First-principles data

## zinc-blende indium arsenide (F$\bar{4}$3m, cubic), vanadium substitutional on In, neutral charge state, spin moment 2 μ$_B$, defect density 1×10²⁰ cm⁻³
HSE06 (partly with r2SCAN force constants) + T-matrix and Boltzmann transport results
remark: the same calculation in r2SCAN missed its lab check; leaves out scattering by the defect's spin or reorientation
avg. phonon-defect scattering rate (ΔIFC only, f = 0.5 THz): 0.037 ns⁻¹
avg. phonon-defect scattering rate (ΔIFC only, f = 1 THz): 0.95 ns⁻¹
avg. phonon-defect scattering rate (ΔIFC only, f = 1.5 THz): 9.2 ns⁻¹
avg. phonon-defect scattering rate (ΔIFC only, f = 2 THz): 26 ns⁻¹

## alpha-Ga2O3 (R-3c), N on O's site, charge +5, N relaxed off the site, like an interstitial beside a vacancy, no free-carrier scattering, 1e20 defects/cm³
HSE06 (partly with r2SCAN force constants) + T-matrix and Boltzmann transport results
remark: the same calculation in r2SCAN missed its lab check on dopants that give free carriers; the defect's scattering is probably a little low
avg. phonon-defect scattering rate (ΔIFC only, f = 1.5 THz): 26 ns⁻¹
avg. phonon-defect scattering rate (ΔIFC only, f = 2 THz): 100 ns⁻¹
avg. phonon-defect scattering rate (ΔIFC only, f = 3 THz): 430 ns⁻¹
avg. phonon-defect scattering rate (ΔIFC only, f = 4 THz): 270 ns⁻¹
avg. phonon-defect scattering rate (ΔIFC only, f = 6 THz): 270 ns⁻¹
avg. phonon-defect scattering rate (ΔIFC only, f = 8 THz): 290 ns⁻¹

## cubic BAs (F-43m), interstitial W, neutral, 1e20 defects/cm³
r2SCAN + T-matrix and Boltzmann transport results
remark: this method missed its lab check; rough, as a distortion around the defect is nearly unstable
avg. phonon-defect scattering rate (ΔIFC only, f = 1.5 THz): 2.6 ns⁻¹
avg. phonon-defect scattering rate (ΔIFC only, f = 2 THz): 13 ns⁻¹
avg. phonon-defect scattering rate (ΔIFC only, f = 3 THz): 440 ns⁻¹
avg. phonon-defect scattering rate (ΔIFC only, f = 4 THz): 94 ns⁻¹
avg. phonon-defect scattering rate (ΔIFC only, f = 6 THz): 140 ns⁻¹
avg. phonon-defect scattering rate (ΔIFC only, f = 8 THz): 140 ns⁻¹

## zinc-blende Ge$_{0.5}$Si$_{0.5}$, interstitial Cr (Cr$_{i}$), ordered structure, charge state +1, 5 unpaired electrons, free-carrier scattering neglected, defect concentration 1 × 10²⁰ cm⁻³
r2SCAN + T-matrix and Boltzmann transport results
remark: this method missed its lab check on dopants that give free carriers; leaves out scattering by the defect's spin or reorientation; the real, disordered material conducts heat much less well
avg. phonon-defect scattering rate (ΔIFC only, f = 0.5 THz): 0.0024 ns⁻¹
avg. phonon-defect scattering rate (ΔIFC only, f = 1 THz): 0.037 ns⁻¹
avg. phonon-defect scattering rate (ΔIFC only, f = 1.5 THz): 0.20 ns⁻¹
avg. phonon-defect scattering rate (ΔIFC only, f = 2 THz): 0.84 ns⁻¹
avg. phonon-defect scattering rate (ΔIFC only, f = 3 THz): 14 ns⁻¹
avg. phonon-defect scattering rate (ΔIFC only, f = 4 THz): 22 ns⁻¹

## wurtzite InN (P63mc), Zr on In's site, charge +1, no free-carrier scattering, 1e20 defects/cm³
r2SCAN + T-matrix and Boltzmann transport results
remark: this method missed its lab check on dopants that give free carriers; the defect's scattering is probably a little low
avg. phonon-defect scattering rate (ΔIFC only, f = 0.5 THz): 0.0052 ns⁻¹
avg. phonon-defect scattering rate (ΔIFC only, f = 1 THz): 0.078 ns⁻¹
avg. phonon-defect scattering rate (ΔIFC only, f = 1.5 THz): 0.38 ns⁻¹
avg. phonon-defect scattering rate (ΔIFC only, f = 2 THz): 1.1 ns⁻¹
avg. phonon-defect scattering rate (ΔIFC only, f = 3 THz): 7.2 ns⁻¹
avg. phonon-defect scattering rate (ΔIFC only, f = 4 THz): 20 ns⁻¹